Simulation summary

interstitial N at the Σ3 (112)[1$\bar{1}$0] symmetric tilt grain boundary in NiAl with the CsCl structure, lowest-energy interstitial site, one solute atom per 0.80 nm²; DFT-r2SCAN (remark: not checked against measurements); segregation energy from an interstitial site in bulk NiAl (negative if bound) -0.69 eV